First-principles data

Within r2SCAN+rVV10, the band of the bend of OH bonded to three Al (the lower in wavenumber of 2 such; 7 modes per cell) on chlorinated α-Al2O3(0001), with 5.1 terminal Cl and 5.1 bridging OH per nm² (1.4 nm² cell) (remark: such values missed their lab check in r2SCAN+rVV10; less sure, as it couples to atoms that were held) is found to have an intensity-weighted ⟨ν̃_harm⟩ of 705 1/cm and a harmonic frequency with H replaced by D of 623 1/cm.
Within r2SCAN, a complex of a H interstitial and a substitutional N impurity at the O site (Hᵢ–N_O) in monoclinic hafnium dioxide (charge 0, at a 3-fold site of O, C1 symmetry, local vibrational mode: the highest of 2, mainly a stretch of N-H) is found to have a mode frequency (harmonic) of 3385 1/cm, a harmonic wavenumber with deuterium substituted for the hydrogen atom of the defect of 2467 1/cm and a harmonic vibrational frequency with the defect's ¹⁴N replaced by ¹⁵N of 3378 1/cm.